PBEsol gives Hf3ZrO8 (I-42m) (-1% uniaxial strain along [001]) an energy relative to the unstrained cell of 1.279 meV/atom and a uniaxial stress, positive in tension of -3.360 GPa. PBE predicts that AuNiPdSn (P3m1, trigonal) (-2% equibiaxial strain in (11-20)) has an energy relative to the unstrained cell of 4.801 meV/atom and a mean in-plane stress, positive in tension of -2.064 GPa. PET-OMat-S (machine-learned potential) gives TiFeO4 (C222, orthorhombic) (uniaxially strained by -0.75% along [110]) an energy relative to the unstrained cell of 0.263 meV/atom and a uniaxial stress, positive in tension of -0.963 GPa. PBE predicts that Zn2Cd2SeTe3 (R3m) (-1.2% biaxial strain in the (0001) plane) has an energy relative to the unstrained cell of 2.451 meV/atom and a mean in-plane stress, positive in tension of -0.970 GPa. PBE+D3(BJ) predicts that NbSSe (P-6m2) (-1.5% uniaxial strain along [0001]) has an energy relative to the unstrained cell of 1.163 meV/atom and a uniaxial stress, positive in tension of -1.159 GPa. PET-OMat-S (machine-learned potential) gives Ni4GeSi (Pmc21, orthorhombic) (-2.4% equibiaxial strain in (100)) an energy relative to the unstrained cell of 10.38 meV/atom and a mean in-plane stress, positive in tension of -6.357 GPa. AM05 gives cubic BaZrO3 (+1.5% equibiaxial strain in (001)) an energy relative to the unstrained cell of 6.729 meV/atom and a mean in-plane stress, positive in tension of 4.851 GPa. PBE gives Na2SO (P31m) (+1% biaxial strain in the (0001) plane) an energy relative to the unstrained cell of 0.597 meV/atom and a mean in-plane stress, positive in tension of 0.636 GPa. MEAM (force field) predicts that Cu (+1.6% biaxial strain in (001), no Poisson relaxation) has an energy relative to the unstrained cell of 5.404 meV/atom and a mean in-plane stress, positive in tension of 4.404 GPa. PET-OMat-S (machine-learned potential) predicts that NaSb3O9 (P6/mmm, hexagonal) (+2% equibiaxial strain in (0001)) has an energy relative to the unstrained cell of 11.98 meV/atom and a mean in-plane stress, positive in tension of 6.191 GPa. rigid-ion Morse (force field) predicts that BaSrTi2O6 (Fm-3m, cubic) (applied [110]–[001] shear of +4.5%) has an energy relative to the unstrained cell of 10.12 meV/atom and a shear stress of 5.782 GPa. SevenNet-0 (machine-learned potential) gives MnS (R-3m, rhombohedral) (-1.2% equibiaxial strain in (0001)) an energy relative to the unstrained cell of 1.700 meV/atom and a mean in-plane stress, positive in tension of -1.365 GPa. PBEsol gives Fe2Si3 (P-4c2, tetragonal) (uniaxially strained by -0.75% along [100]) an energy relative to the unstrained cell of 0.357 meV/atom and a uniaxial stress, positive in tension of -1.339 GPa. r2SCAN predicts that B-Ta2O5 (C2/c, monoclinic) (applied [001]–[010] shear of +6.75%) has an energy relative to the unstrained cell of 23.80 meV/atom and a shear stress of 9.179 GPa. PBE predicts that RbSrLaTeO6 (F-43m) (-0.8% biaxial strain in the (111) plane) (remark: doubtful: the cells may differ in a second way, such as a distortion that only some of them made, so their differences needn't come from the stated change) has an energy relative to the unstrained cell of -6.395 meV/atom and a mean in-plane stress, positive in tension of 1.240 GPa. MACE-MPA-0+D3(BJ) (machine-learned potential) predicts that Ga2Al2GeO8 (C2/m, monoclinic) (under uniaxial strain of +2.4% in the [001] direction, other dimensions fixed) has an energy relative to the unstrained cell of 5.519 meV/atom and a uniaxial stress, positive in tension of 6.758 GPa. PET-OMat-S (machine-learned potential) predicts that RuPdGe2 (Pmn21, orthorhombic) (+0.75% equibiaxial strain in (100)) has an energy relative to the unstrained cell of 1.185 meV/atom and a mean in-plane stress, positive in tension of 1.620 GPa. PBEsol gives Tl2Te5 (I4/m) (+1.6% biaxial strain in the (110) plane) an energy relative to the unstrained cell of 2.150 meV/atom and a mean in-plane stress, positive in tension of 0.691 GPa. PET-OMAD-S+D3(BJ) (machine-learned potential) predicts that In3GaTe2Se2 (P3m1, trigonal) (+1% biaxial strain in (0001), no Poisson relaxation) has an energy relative to the unstrained cell of 1.545 meV/atom and a mean in-plane stress, positive in tension of 0.832 GPa. PBE+D3(BJ) gives Hf5S6Se4 (Cm, monoclinic) (-2% equibiaxial strain in (001)) an energy relative to the unstrained cell of 9.581 meV/atom and a mean in-plane stress, positive in tension of -3.404 GPa. PBEsol predicts that Ga4AsSb3 (R3m) (+3% biaxial strain in the (0001) plane) has an energy relative to the unstrained cell of 16.65 meV/atom and a mean in-plane stress, positive in tension of 3.229 GPa. PBE predicts that InGaAlAs3 (Imm2, orthorhombic) (under uniaxial strain of -1.5% in the [010] direction, other dimensions fixed) has an energy relative to the unstrained cell of 2.186 meV/atom and a uniaxial stress, positive in tension of -1.746 GPa. PET-OMat-S (machine-learned potential) predicts that an ultrathin sheet of Ge2TeSe (uniaxial Δa/a0 = +1%, with a the shortest lattice vector) has an energy relative to the unstrained cell of 0.433 meV/atom and a uniaxial stress, positive in tension of 0.265 N/m. CHGNet 0.3.0+D3(BJ) (machine-learned potential) predicts that InSe (R3m, rhombohedral) (-0.75% equibiaxial strain in (0001)) has an energy relative to the unstrained cell of 0.339 meV/atom and a mean in-plane stress, positive in tension of -0.241 GPa. LAK predicts that ZnSiN2 (P3m1, trigonal) (+1.5% equibiaxial strain in (0001)) has an energy relative to the unstrained cell of 5.489 meV/atom and a mean in-plane stress, positive in tension of 5.918 GPa. r2SCAN predicts that alpha-Ge3N4 (-0.8% equibiaxial strain in (0001)) has an energy relative to the unstrained cell of 1.886 meV/atom and a mean in-plane stress, positive in tension of -3.059 GPa. SevenNet-0 (machine-learned potential) gives Al8AsP3Sb4 (R3m, rhombohedral) (uniaxially strained by +3% along [11-20]) an energy relative to the unstrained cell of 4.214 meV/atom and a uniaxial stress, positive in tension of 1.780 GPa. MEAM (force field) predicts that MnFe3Ni4 (P2/m, monoclinic) (+0.75% equibiaxial strain in (001)) has an energy relative to the unstrained cell of 1.231 meV/atom and a mean in-plane stress, positive in tension of 2.234 GPa. PBE predicts that RbOH (Cmcm, orthorhombic) (+1% equibiaxial strain in (001)) has an energy relative to the unstrained cell of 0.068 meV/atom and a mean in-plane stress, positive in tension of 0.237 GPa. WC predicts that monoclinic Sr2ZnWO6 (+0.75% equibiaxial strain in (001)) has an energy relative to the unstrained cell of 0.901 meV/atom and a mean in-plane stress, positive in tension of 1.550 GPa. PET-OMat-S (machine-learned potential) predicts that fluorite CdF2 (+1% equibiaxial strain in (111)) has an energy relative to the unstrained cell of 0.608 meV/atom and a mean in-plane stress, positive in tension of 0.728 GPa. GFN1-xTB (tight binding) gives GeSi3C4 (Cm, monoclinic) (applied [001]–[010] shear of +1.5%) an energy relative to the unstrained cell of 1.057 meV/atom and a shear stress of 1.954 GPa.